Calculated properties

When V4CN (space group P-3m1) (on the lattice of Ta4CN) is calculated with r2SCAN meta-GGA, the resistivity times mean free path, ρλ (along c) is 18.11 10⁻¹⁶ Ω m².

When GaZnCd$_4$ (space group P4/mmm, tetragonal) is calculated with DFT (PBEsol), the resistivity times mean free path, ρλ (along c) is 9.578 10⁻¹⁶ Ω m².

When Pd$_3$S$_2$ (space group R32, rhombohedral) is calculated with DFT-LDA, the resistivity times mean free path, ρλ (along c) is 21.85 10⁻¹⁶ Ω m².

When Ag$_3$Pt$_2$La (space group P6/mmm, hexagonal) is calculated with r2SCAN meta-GGA, the resistivity times mean free path, ρλ (along c) is 10.99 10⁻¹⁶ Ω m².

When Ag$_3$Sc$_2$Ba (space group P4/mmm, tetragonal) (at the lattice parameters of BaY$_2$Ag$_3$) is calculated with r2SCAN meta-GGA, the resistivity times mean free path, ρλ (along c) is 31.07 10⁻¹⁶ Ω m².

We ran DFT (PBEsol) on IrY (space group P6$_3$/mmc, hexagonal) and found that its resistivity times mean free path, ρλ (along c) is 5.858 10⁻¹⁶ Ω m², its Poisson's ratio (Hill average) is 0.349, its longitudinal speed of sound in a polycrystal is 4.034 km/s, its transverse speed of sound in a polycrystal is 1.943 km/s and its elastic Debye temperature is 231.1 K.

When Sn$_2$GaAgBa (space group I$\bar{4}$m2, tetragonal) is calculated with DFT (PBEsol), the resistivity times mean free path, ρλ (along c) is 42.97 10⁻¹⁶ Ω m².

We ran DFT (PBEsol) on Si$_2$CGe (space group P3m1, trigonal) (+2.4% (0001) biaxial strain, out-of-plane dimension fixed) (remark: doubtful) and found that its resistivity times mean free path, ρλ (along c) is 56.83 10⁻¹⁶ Ω m².

We ran DFT (PBEsol) on LaBa (space group P$\bar{6}$m2, hexagonal) (at the lattice parameters of BaSr) and found that its resistivity times mean free path, ρλ (along c) is 14.92 10⁻¹⁶ Ω m².

We ran DFT (PBEsol) on Ni$_2$SrP$_2$ (space group I4/mmm, tetragonal) and found that its resistivity times mean free path, ρλ (along c) is 20.43 10⁻¹⁶ Ω m².

We ran r2SCAN meta-GGA on GaIn$_2$Zr$_3$ (space group P4/mmm, tetragonal) and found that its resistivity times mean free path, ρλ (along c) is 41.03 10⁻¹⁶ Ω m².

We ran DFT (PBEsol) on GaTaAs (space group P4/nmm, tetragonal) and found that its resistivity times mean free path, ρλ (along c) is 23.59 10⁻¹⁶ Ω m².

We ran DFT (PBEsol) on InCu$_5$ (space group P$\bar{6}$2m, hexagonal) and found that its resistivity times mean free path, ρλ (along c) is 7.217 10⁻¹⁶ Ω m².

We ran DFT (PBEsol) on RuMo$_2$Nb$_3$ (space group P4/mmm, tetragonal) (at the lattice parameters of V$_3$Mo$_2$Ru) and found that its resistivity times mean free path, ρλ (along c) is 9.902 10⁻¹⁶ Ω m².

When ZnTi$_2$ (space group P6$_3$/mmc, hexagonal) (at the lattice parameters of Ti$_2$Al) is calculated with r2SCAN meta-GGA (remark: doubtful: the cells may be in different spin or electronic states, so their differences needn't come from the stated change), the resistivity times mean free path, ρλ (along c) is 33.53 10⁻¹⁶ Ω m².

When MoTa$_4$ (space group R$\bar{3}$m, rhombohedral) is calculated with r2SCAN meta-GGA, the resistivity times mean free path, ρλ (along c) is 7.110 10⁻¹⁶ Ω m².

We ran r2SCAN meta-GGA on AuIr$_2$Y$_3$ (space group P4/mmm, tetragonal) and found that its resistivity times mean free path, ρλ (along c) is 15.00 10⁻¹⁶ Ω m².

We ran r2SCAN meta-GGA on ordered ScSi$_{1.5}$Ge$_{0.5}$ (space group R$\bar{3}$m, rhombohedral) and found that its resistivity times mean free path, ρλ (along c) is 10.13 10⁻¹⁶ Ω m².

We ran DFT (PBEsol) on AlY$_3$N (space group Pm$\bar{3}$m, cubic) (under biaxial strain of +1.6% in the (111) plane) and found that its resistivity times mean free path, ρλ (along c) is 22.94 10⁻¹⁶ Ω m², its energy relative to the unstrained cell is 6.750 meV/atom and its mean in-plane stress, positive in tension is 3.120 GPa.

We ran r2SCAN meta-GGA on ScAlSi (space group I4/mmm) and found that its resistivity times mean free path, ρλ (along c) is 14.56 10⁻¹⁶ Ω m².

When dicopper antimonide (space group P6$_3$/mmc, hexagonal) is calculated with r2SCAN meta-GGA, the resistivity times mean free path, ρλ (along c) is 8.780 10⁻¹⁶ Ω m².

We ran r2SCAN meta-GGA on LaAg3Al2 (space group P6/mmm) and found that its resistivity times mean free path, ρλ (along c) is 11.44 10⁻¹⁶ Ω m².

When MgLa2InN (space group P4/mmm) is calculated with DFT (PBEsol), the resistivity times mean free path, ρλ (along c) is 36.95 10⁻¹⁶ Ω m², the Poisson's ratio (Hill average) is 0.244, the longitudinal speed of sound in a polycrystal is 4.629 km/s, the transverse speed of sound in a polycrystal is 2.693 km/s and the elastic Debye temperature is 312.0 K.

We ran r2SCAN meta-GGA on AgMg$_3$Ba$_2$ (space group R$\bar{3}$m, rhombohedral) and found that its resistivity times mean free path, ρλ (along c) is 17.39 10⁻¹⁶ Ω m².